Within r²SCAN molecular dynamics, the recoil ejection of MoF3S from the surface of F-modified monolayer MoS2 (2.9 F/nm²) (kick along the outward normal to the group MoF3S as a whole, which has 1 Mo-S bond to the surface and whose Mo lies 1.57 Å below the highest atom, 1.40 nm² cell at 0 K, one trajectory after a recoil of 2.295 eV) is found to have a peak restoring force on the MoF3S group of 1.94 eV/Å, an increase in MoF3S height at maximum force F_max of 0.620 angstrom, a polar emission angle of MoF3S on clearing the surface of 22 °, an E_∥ of MoF3S as it clears the surface of 0.03 eV, a ro-vibrational KE of MoF3S upon detachment from the surface of 0.04 eV and a slab KE as the MoF3S fragment clears the surface of 0.55 eV.